We ran vdW-DF3-opt2 on TiRe₂S₄Se₂ [P3m1] and found that its density of states within about 0.2 eV of the Fermi level is 0.587 states/eV per atom.
We ran DFT-r2SCAN on IrSn2 [Fm-3m] (+1.5% biaxial strain in the (110) plane) and found that its density is 10.90 g/cm³, its mean distance to the nearest neighbour is 2.755 Å, its shortest distance from Ir to its first shell of neighbours is 2.755 Å, its longest distance from Ir to its first shell of neighbours is 2.786 Å and its strain normal to the (110) plane is -1.906 %.
We ran r²SCAN0 on In₂ScN₃ [P3m1] and found that its calculated band gap is 2.5 eV.
When Pt₅Ni₄Co [P4/mmm] is calculated with PBEsol+DMFT, the largest lasting moment of a d shell in the paramagnet is 1.225 μB, the largest instantaneous moment of a d shell is 1.774 μB and the mass enhancement of the quasiparticles is 1.916.
We ran MACE-MPA-0 (machine-learned potential) on ordered Ga₀.₂Al₀.₈Sb [I4̄m2] and found that its shear modulus (Hill average) is 25.35 GPa, its Young's modulus (Hill average) is 65.56 GPa, its elastic constant C11 is 92.41 GPa, its elastic constant C12 is 24.80 GPa, its elastic constant C13 is 41.57 GPa and its elastic constant C33 is 74.81 GPa.
When CHN [I4mm] (P = 2 GPa) is calculated with DD-PBE0, the onset of strong absorption (10 per μm) is 10.52 eV, the reflectance at 589 nm is 4.435 %, the refractive index at 589 nm is 1.534, the extinction coefficient at 589 nm is 0.000, the refractive index at 193 nm is 1.635 and the extinction coefficient at 193 nm is 0.000.
Experiment gives Lu2BiO2 (ThCr2Si2 type, I4/mmm) at ambient pressure a band gap of 0 eV (a metal, no gap). We ran DFT-HSE06 on Lu₂BiO₂ [I4/mmm] (P = 2.5 GPa) and found that its calculated band gap is 0.0 eV.
We ran DFT-HSE06 on BeMg₂Te₃ [Cmc2₁] (remark: doubtful) and found that its refractive index at 193 nm is 1.864.